{"formula": "OH-terminated m-HfO2(-111) (terminal OH: 2.3 nm⁻², bridging OH: 2.3 nm⁻²)", "case": "C atom (in C12H30HfN3; bonded to 3 H and C; one of 6 alike) of the adsorbed product of the step O-H* + Hf(NEt2)4 → O-Hf(NEt2)3* + HNEt2, surface coverage 0.76 nm⁻²", "xc": "HSE06 ΔSCF on r2SCAN+rVV10 geometries", "remark": "not checked against measurements; the product may have lower forms", "core-level C 1s binding-energy shift (relative to C bonded to 3 H and C in gaseous Hf(NEt2)4) [eV]": -0.31}
{"formula": "Pt7Cu", "sg": "Fm-3m", "case": "single-crystalline, specularity parameter p = 0, average over crystal orientations", "xc": "RPBE + a Boltzmann size-effect model", "remark": "not checked against measurements; its bulk resistivity comes from a calculation that missed its lab check", "resistivity at 295 K for a film thickness of 5 nm [micro-ohm cm]": 15.8, "resistivity at 295 K for a film thickness of 10 nm [micro-ohm cm]": 13.0, "resistivity at 295 K for a film thickness of 20 nm [micro-ohm cm]": 11.6, "resistivity at 295 K for a film thickness of 50 nm [micro-ohm cm]": 10.7}
{"formula": "AB-type thermal ALD process (A = RhF6, B = SiH3Cl) for RhSi on Si-terminated RhSi(011) in the MnP structure (lattice constants b < a < c)", "case": "doses: 10 Pa for 2 s then 100 Pa for 10 s, with 5 s purges", "xc": "a mean-field microkinetic model on r2SCAN+rVV10//rev-vdW-DF2 (worse than guessing on published processes)", "remark": "this model missed its lab check; some by-products' volatility is assumed; saturation is unsure, as dense layers rebuild the surface; a dose's limit may be the assumed depth at some temperatures", "ALD window upper limit (scan range 50–400 °C) [°C]": 400}
{"formula": "(110) face of bare molybdenum", "case": "ordered monolayer of the thiol C11H22S (R-SH → RS* + ½ H2, R = undec-10-enyl)", "xc": "BEEF-vdW on rev-vdW-DF2 geometries", "remark": "not checked against measurements; a small difference, which magnifies errors", "incremental reaction energy per added molecule (3.58 → 4.09 nm⁻², negative if exothermic) [eV]": -2.3, "incremental reaction energy per added molecule (4.09 → 4.77 nm⁻², negative if exothermic) [eV]": -2.7}